First-principles data

Task: estimate the ωB97X-D3(BJ) result for the transition state of the gas-phase oxidative addition Mo(EtCp)2 + CH3OH → MoH(CH3O)(EtCp)2 (on the triplet potential energy surface).
Answer: imaginary-mode wavenumber (magnitude) 905 cm⁻¹, Hirshfeld fragment charge (first reactant) 0.35 e and α minus β electron population on the first reactant's atoms 1.69

Task: estimate the ωB97X-D3(BJ) result for the activated complex in the gas-phase protolytic reaction between Mo(NH2)2Cl3 and NH3 that yields Mo(NH2)3Cl2 and HCl (along the doublet reaction coordinate).
Answer: imaginary-mode wavenumber (magnitude) 708 cm⁻¹, Hirshfeld fragment charge (first reactant) -0.07 e and α minus β electron population on the first reactant's atoms 0.98

Q: What does ωB97X-D3(BJ) give for the transition state of the gas-phase protolysis Rh(EtCp)(chd) + N2H4 → Rh(NH2NH)(chd) + EtCpH (singlet path; EtCpH: 1-ethylcyclopentadiene, chd: 1,3-cyclohexadiene)?
A: The imaginary-mode wavenumber (magnitude) is 507 cm⁻¹ and the Hirshfeld fragment charge (first reactant) is 0.14 e.

Task: estimate the ωB97X-D3(BJ) result for the transition state of the gas-phase reaction Al(CH3)3 + HOSiH2OSiH2OH → Al(OSiH2OSiH2OH)(CH3)2 + CH4 (singlet path; path: direct proton transfer from the second OH; second reactant: a molecular model of a pair of neighbouring silanols; surface modeled: silica).
Answer: imaginary-mode wavenumber (magnitude) 1170 cm⁻¹, d(Al–H) of the additional bond between the reactants 1.82 angstrom, Mayer bond order of the additional Al–H bond between the two reactants 0.15, d(C–H) of the additional bond between the reactants 1.53 angstrom, Mayer bond order of the additional C–H bond between the two reactants 0.35 and Hirshfeld fragment charge (first reactant) 0.00 e

Task: estimate the ωB97X-D3(BJ) result for the InF3 + GeH4 → InHF2 + GeH3F ligand-exchange transition state in the gas phase (on the singlet potential energy surface).
Answer: imaginary-mode wavenumber (magnitude) 291 cm⁻¹, d(In–Ge) of the additional bond between the reactants 3.08 angstrom, Mayer bond order of the additional In–Ge bond between the two reactants 0.18 and Hirshfeld fragment charge (first reactant) -0.17 e

Task: estimate the ωB97X-D3(BJ) result for the transition state of the gas-phase ligand exchange Ti(CH3)2Cp2 + AlCl3 → Ti(CH3)2CpCl + AlCpCl2 (spin multiplicity 1, reaction step 2/2).
Answer: imaginary-mode wavenumber (magnitude) 137 cm⁻¹ and Hirshfeld fragment charge (first reactant) 0.21 e

Q: What does ωB97X-D3(BJ) give for the TaBr5 + SiH(CH3)3 → TaHBr4 + SiBr(CH3)3 ligand-exchange transition state in the gas phase (on the singlet potential energy surface)?
A: The imaginary-mode wavenumber (magnitude) is 143 cm⁻¹, the d(Ta–Si) of the additional bond between the reactants is 3.35 angstrom, the Mayer bond order of the additional Ta–Si bond between the two reactants is 0.15 and the Hirshfeld fragment charge (first reactant) is -0.08 e.

Q: What does ωB97X-D3(BJ) give for the WOF4 + Al(C2H5)3 → WO(C2H5)F3 + Al(C2H5)2F ligand-exchange transition state in the gas phase (spin multiplicity 1, reaction step 1/2)?
A: The imaginary-mode wavenumber (magnitude) is 86 cm⁻¹ and the Hirshfeld fragment charge (first reactant) is 0.19 e.

Task: estimate the ωB97X-D3(BJ) result for the HfH2(CH3O)2 + AlH3 → HfH3(CH3O) + AlH2(CH3O) ligand-exchange transition state in the gas phase (on the singlet potential energy surface).
Answer: imaginary-mode wavenumber (magnitude) 299 cm⁻¹, d(Hf–Al) of the additional bond between the reactants 2.82 angstrom, Mayer bond order of the additional Hf–Al bond between the two reactants 0.31, d(H–Al) of the additional bond between the reactants 1.67 angstrom, Mayer bond order of the additional H–Al bond between the two reactants 0.60 and Hirshfeld fragment charge (first reactant) 0.14 e

Q: What does ωB97X-D3(BJ) give for the transition state for the gas-phase abstraction reaction Pt(CH3)2(CO)2 + NH2 → Pt(CH2)(CH3)(CO)2 + NH3 (along the doublet reaction coordinate)?
A: The imaginary-mode wavenumber (magnitude) is 1728 cm⁻¹, the Hirshfeld fragment charge (first reactant) is 0.08 e and the α minus β electron population on the first reactant's atoms is 0.46.

Task: estimate the ωB97X-D3(BJ) result for the SnH(CH3)3 + AlH3 → SnH2(CH3)2 + AlH2(CH3) ligand-exchange transition state in the gas phase (on the singlet potential energy surface).
Answer: imaginary-mode wavenumber (magnitude) 216 cm⁻¹, d(Sn–Al) of the additional bond between the reactants 2.86 angstrom, Mayer bond order of the additional Sn–Al bond between the two reactants 0.26 and Hirshfeld fragment charge (first reactant) 0.17 e

Task: estimate the ωB97X-D3(BJ) result for the BBr2CH3 + Al(CH3)3 → BBr(CH3)2 + Al(CH3)2Br ligand-exchange transition state in the gas phase (on the singlet potential energy surface).
Answer: imaginary-mode wavenumber (magnitude) 237 cm⁻¹ and Hirshfeld fragment charge (first reactant) 0.14 e

Q: What does ωB97X-D3(BJ) give for the transition state of the gas-phase ligand exchange Ir(acac)(cod) + AlCl3 → Ir(cod)Cl + Al(acac)Cl2 (singlet path, step 2 of 2; acac: acetylacetonate, cod: 1,5-cyclooctadiene)?
A: The imaginary-mode wavenumber (magnitude) is 55 cm⁻¹, the d(Ir–Cl) of the additional bond between the reactants is 3.02 angstrom, the Mayer bond order of the additional Ir–Cl bond between the two reactants is 0.15 and the Hirshfeld fragment charge (first reactant) is 0.25 e.

Q: What does ωB97X-D3(BJ) give for the gas-phase insertion transition state [SiH(CH3)3···GeH2]‡ leading to CH3GeH2SiH(CH3)CH3 (on the singlet potential energy surface)?
A: The imaginary-mode wavenumber (magnitude) is 359 cm⁻¹ and the Hirshfeld fragment charge (first reactant) is 0.06 e.

Task: estimate the ωB97X-D3(BJ) result for the activated complex in the gas-phase protolytic reaction between HfCl4 and CH3SH that yields Hf(CH3S)Cl3 and HCl (on the singlet potential energy surface).
Answer: imaginary-mode wavenumber (magnitude) 215 cm⁻¹ and Hirshfeld fragment charge (first reactant) -0.06 e

Q: What does ωB97X-D3(BJ) give for the transition state of the gas-phase protolysis ScCp2Cl + HCOOH → Sc(HCOO)Cp2 + HCl (on the singlet potential energy surface)?
A: The imaginary-mode wavenumber (magnitude) is 159 cm⁻¹ and the Hirshfeld fragment charge (first reactant) is 0.16 e.

Q: What does ωB97X-D3(BJ) give for the transition state of the gas-phase ligand exchange Rh(C2H4)2(acac) + GeH4 → RhH(C2H4)2 + GeH3OC(CH3)(CHC(CH3)(O)) (singlet path, step 2 of 2; acac: acetylacetonate)?
A: The imaginary-mode wavenumber (magnitude) is 143 cm⁻¹, the d(Rh–Ge) of the additional bond between the reactants is 2.64 angstrom, the Mayer bond order of the additional Rh–Ge bond between the two reactants is 0.46 and the Hirshfeld fragment charge (first reactant) is 0.01 e.

Task: estimate the B3LYP-D4/C-PCM result for the third transition state in the aqueous cleavage of the Al-O bond of Al(OH)2(H2O)-OSi(OH)3 (a cluster model of a silicate of Al) by HF with H3O⁺ (3 further explicit waters, etchant at 1 mol/L, its parts already together, a path on which the metal first binds the new group; at this point: Al-O breaks).
Answer: abs(ν_imag) 74 cm⁻¹

Q: What does ωB97X-D3(BJ) give for the transition state of the gas-phase ligand exchange BBr3 + AlI3 → BBr2I + AlBrI2 (singlet path, step 1 of 2)?
A: The imaginary-mode wavenumber (magnitude) is 111 cm⁻¹ and the Hirshfeld fragment charge (first reactant) is 0.14 e.